At the DFT-r2SCAN level, Ir5Pt (Cmmm) (-1% isotropic strain within the (001) plane) shows a cell parameter a of 3.817 angstrom, a cell length b of 11.49 angstrom, a lattice parameter c of 3.888 angstrom, a density ρ of 22.51 g/cm³, a nearest-neighbor distance averaged over all atoms of 2.679 angstrom and a shortest Ir nearest-neighbour distance of 2.642 angstrom. According to DFT-r2SCAN, TaV3CN (Imm2) (on the lattice of TaMo3CN) has a DOS within ~0.2 eV of E_F of 0.922 states/eV per atom, a free-carrier plasma energy averaged over all directions of 2.986 eV and a direction-averaged ρλ of 11.89 10⁻¹⁶ Ω m². At the MS2 level, IrSbP (P21/c) (remark: doubtful: it includes the strain energy of another functional's geometry) shows a formation energy from the elements of -0.54 eV atom⁻¹. At the r²SCAN+D3(BJ) level, Hg4At3Br5 (Cm) (remark: doubtful: two programs disagree under rVV10) shows a hole eff. mass (directional harmonic avg.) of 0.754 m_e.